Within r2SCAN, lanthanum nickel silicide (La2NiSi) (R3m) is found to have a volume of 28.2 Å³/atom.
Pd2PtGa8 (C2/m) was studied in r2SCAN, where its volume equals 16.4 Å³/atom.
Cs6Au3Br2Cl (C2/m) was studied in r2SCAN+rVV10, where its volume equals 45.4 Å³/atom.
Within r2SCAN, Y2CrFe (R3m) is found to have a volume of 24.3 Å³/atom.
potassium copper bromide (K4Cu3Br10) (I4/mmm) was studied in r2SCAN+U+rVV10, where its volume equals 27.4 Å³/atom.
Y10Au3As8O10 (I4) was studied in r2SCAN, where its volume equals 18.2 Å³/atom.
Within r2SCAN, Nb2W3Mo2 (C2/m) is found to have a volume of 16.3 Å³/atom.
C12H11CdN5O6 (P-1) was studied in r2SCAN+rVV10, where its volume equals 10.2 Å³/atom.
Within r2SCAN, barium zinc germanide (Ba2Zn6Ge3) (P-62m) is found to have a volume of 21.5 Å³/atom.
Within r2SCAN+rVV10, C20H15NO (P-1) is found to have a volume of 9.1 Å³/atom.
Within r2SCAN, Cu2Ag3Au2 intermetallic (Cmmm) is found to have a volume of 15.8 Å³/atom.
Within r2SCAN, YCu5S4 (Immm) is found to have a volume of 16.4 Å³/atom.